ScMoSi (space group Pnma) / r2SCAN / formation energy per atom: -0.66 eV atom⁻¹
Mg<sub>8</sub>Cd<sub>8</sub>OSe<sub>8</sub>S<sub>7</sub> (space group Cm) / HSEsol / calculated E<sub>gap</sub>: 2.04 eV
SrSiO3 (space group P-1) / G0W0@r2SCAN / calculated G₀W₀ quasiparticle band gap: 7.62 eV
brunogeierite (iron orthogermanate) / HSE06 / calculated E<sub>g</sub> (direct): 2.15 eV / density ρ: 5.52 g/cm^3 / E<sub>compound</sub> − E<sub>competing</sub> phases: -26 meV atom⁻¹; vs expt.: optical gap 2.3 eV (spinel, single crystal, approximate, optical absorption edge), density 5.51 g/cm³ (spinel, calculated from cell)
KNaLaNbO<sub>5</sub> (space group P4/nmm) / HSE06 / calculated E<sub>g</sub> (direct): 5.12 eV / calculated SOC-corrected band gap: 5.06 eV
NbW<sub>4</sub>(40-1) surface (space group C2/m) / r2SCAN (remark: on (40−1), with the saddle 1.83 eV below the gas) / dissociative adsorption barrier of gas-phase CO<sub>2</sub> (r2SCAN): 0.00 eV
V<sub>2</sub>Mo<sub>2</sub>O<sub>11</sub> (space group Cm) / r2SCAN / density ρ: 3.61 g/cm^3 / E<sub>compound</sub> − E<sub>competing</sub> phases: 56 meV atom⁻¹ / crystal binding energy relative to isolated atoms: 5.66 eV atom⁻¹
V<sub>3</sub>GaC (space group Cmcm), He<sub>i</sub> defect / r2SCAN / binding energy of a single interstitial He atom: -3.60 eV / ΔV on adding one He atom: 4.2 Å³ / change in total magnetic moment of the cell on adding one He atom: 0.00 μB
mercury tungstate (space group C2/c) / Slack's formula on r2SCAN's elastic constants / lattice thermal conductivity at 300 K from the Slack model: 2.1 W m⁻¹ K⁻¹
α-cadmium orthotellurate, V<sub>Cd</sub> (q = 0) defect, in the cadmium-rich limit / r2SCAN / formation energy: 5.72 eV
Mn2Fe(CN)6 (space group P-31m), interstitial Mg / r2SCAN / change in total magnetic moment of the cell on adding one Mg atom: 2 μB
SrNi3 (space group R-3m) / r2SCAN / formation energy per atom: 0.05 eV atom⁻¹
PbPt<sub>2</sub>Te<sub>3</sub> (space group P-3m1) / r2SCAN+rVV10 / bulk modulus B<sub>0</sub>: 55 GPa
Mn3Al9Sn (space group P63/mmc) / r2SCAN / density ρ: 4.31 g/cm^3 / E<sub>compound</sub> − E<sub>competing</sub> phases: 137 meV atom⁻¹ / crystal binding energy relative to isolated atoms: 3.55 eV atom⁻¹ / Fermi-level density of states: 0.47 per eV per atom
Sr2Rh2Sb (space group C2/c), (20-1) surface / r2SCAN / surface formation energy: 0.90 J m⁻²
Sc2PTe (space group R-3m) / r2SCAN / modulus of rigidity (G): 57 GPa / Young's modulus of elasticity: 139 GPa